DFT results

We ran PET-OMat-S (machine-learned potential) on Ag$_{5}$CuSn$_{2}$ (space group No. 6) and found that its bulk modulus is 75 GPa.
We ran GGA-PBE on CHfNSi (space group No. 123) and found that its elastic Debye temperature is 532.0 K.
We ran RPBE on AgF$_{2}$Li (space group No. 166) (-3% [1$\bar{1}$00] uniaxial strain) and found that its mean electron effective mass is 1.03 m_e.
When PbZnS2 (space group P3m1) is calculated with GGA-PBE, the mean electron effective mass is 0.45 m_e.
When 2H delafossite AgCoO$_{2}$ (+2.25% biaxial strain parallel to (0001)) is calculated with PBE+U, the energy relative to the unstrained cell is 9.782 meV/atom and the mean in-plane stress, positive in tension is 6.494 GPa.
When Co$_{4}$MoTi (space group No. 166) is calculated with WC, the density of states within about 0.4 eV of the Fermi level is 1.582 states/eV per atom, the spin polarisation near the Fermi level is -18.50 % and the largest spin moment on one atom is 0.689 μB.
When FeNiO2 (space group C2/m) (+1% biaxial strain in the (100) plane) is calculated with revPBE (remark: doubtful), the density of states within about 0.4 eV of the Fermi level is 0.805 states/eV per atom.
We ran PET-OMat-S+D3(BJ) (machine-learned potential) on SSb$_{2}$Te$_{2}$ (space group No. 160) (at 1.5 GPa) and found that its lowest optical phonon at the zone centre (negative if imaginary) is 61.67 cm⁻¹.